According to AM05, Li3Cu2SbO6 [No. 12] has a calculated electronic band gap of 0.00 eV.

At the PBE level, Sc4PO4Cl [No. 12] shows a calculated electronic band gap of 1.07 eV.